layered LiCoO2 [R-3m], +1.5% biaxial strain in the (0001) plane, other dimensions held by PBEsol -> average nearest-neighbor distance 1.968 angstrom, d_min(Co–first shell) 1.921 angstrom, longest Co–X distance (X = first-shell neighbor) 1.921 angstrom